* C$_{18}$H$_{20}$N$_2$O$_4$S$_2$ (P-1, triclinic): r2SCAN+rVV10 energy above hull 231 meV/atom, cohesive energy 4.79 eV/atom, density 1.52 g/cm³
* Lu$_2$ZnS$_4$ (Pnma, orthorhombic): DFT-r2SCAN gap slope with pressure -34.7 meV/GPa, calculated gap slope with log volume 2.58 eV, calculated least direct gap slope with log volume 2.58 eV, hydrostatic bulk modulus 74.2 GPa